{"compound": "Ta3Sb on 4H-SiC(000-1)", "method": "r²SCAN", "interface energy [J/m²]": 1.90}
{"compound": "cubic dirhodium phosphide (100)/monoclinic Ba2Bi2O5(100) interface", "method": "r2SCAN+rVV10", "shortest distance across [Å]": 2.03, "interface dipole [eV]": 1.39}
{"compound": "amorphous alumina with a V3Mo metal gate", "method": "r²SCAN", "remark": "a learned potential made the glass", "work function of the parted electrode [eV]": 3.834, "unrelaxed work of separation [J/m²]": 2.965}
{"compound": "hexagonal cobalt(0001)/rhombohedral Sb2TeSe2(0001) interface", "method": "r2SCAN+rVV10", "remark": "this method failed a lab check: work of separation", "work of separation [J/m²]": 1.20}
{"compound": "Nb2Se3 on AlN(0001)", "method": "r2SCAN with HSE06 band edges", "remark": "this method failed its lab check", "electron barrier [eV]": 1.94, "hole barrier [eV]": 3.66}
{"compound": "aluminum antimonide (001)/iron germanide interface", "method": "r2SCAN with HSE06 band edges", "remark": "this method failed a lab check: a barrier's change between two contacts on one III–V crystal; this method failed a lab check: a barrier's change between two nitrides or other such compounds on Si or Ge", "electron barrier [eV]": 0.97, "hole barrier [eV]": 0.60}
{"compound": "Pmn21 Cu2MgSiS4(110) on Pna21 ZnSiN2(100)", "method": "r2SCAN+rVV10 with HSE06 band edges", "valence offset (film less substrate) [eV]": 1.45, "conduction offset (film less substrate) [eV]": -0.32}
{"compound": "gallium(010) on a tantalum monoboride (101) substrate", "method": "r2SCAN+rVV10", "work of separation [J/m²]": 2.93, "work of adhesion (at most twice the metal's surface energy) [J/m²]": 2.64, "contact angle [degrees]": 0, "spacing [Å]": 1.46}
{"compound": "R-3c InBO3(10-11) on Pnma SrCaSn(100)", "method": "r2SCAN+rVV10", "work of separation [J/m²]": 1.80, "shortest distance across [Å]": 2.37, "interface dipole [eV]": 1.57}
{"compound": "Zr3Mn on amorphous ZrO2", "method": "r2SCAN with HSE06 band edges", "remark": "a learned potential made the glass; doubtful", "hole barrier [eV]": 4.23}
{"compound": "gold(001) on an yttrium orthoaluminate (001) substrate", "method": "r2SCAN+rVV10", "spacing [Å]": 2.15}
{"compound": "tetragonal copper gallium diselenide (101)/tetragonal zinc silicon arsenide (101), lattice match 2", "method": "HSE", "remark": "this method missed its lab check", "valence offset (film less substrate) [eV]": -0.58, "conduction offset (film less substrate) [eV]": -0.90}
{"compound": "orthorhombic antimony trisulfide (100)/cubic gadolinium oxide (110)", "method": "r2SCAN+rVV10 with HSE06 band edges", "remark": "4f levels left out", "valence offset (film less substrate) [eV]": 1.66, "conduction offset (film less substrate) [eV]": -1.94}
{"compound": "Hg0.375Mg0.625Se0.75Te0.25/Hg0.375Cd0.625S0.625Te0.375 heterojunction, pseudomorphic on CdS0.25Se0.75(001)", "method": "HSE06 with spin–orbit coupling", "electron barrier from the first layer into the second [eV]": -0.455, "hole barrier from the first layer into the second [eV]": -0.215, "computed first layer's gap [eV]": 1.406, "computed second layer's gap [eV]": 0.737}
{"compound": "ML lead iodide/cobalt(0001)", "method": "r2SCAN+rVV10", "remark": "the sheet didn't stay whole", "unrelaxed work of separation [J/m²]": 1.123, "spacing [Å]": 2.506, "work function of the contact [eV]": 4.916, "change of vacuum level on adding the sheet [eV]": -0.397}
{"compound": "cubic aluminum phosphide (100)/tetragonal calcium hydride chloride (001) interface", "method": "r2SCAN+rVV10", "work of separation [J/m²]": 0.57, "shortest distance across [Å]": 2.59, "interface dipole [eV]": 0.92}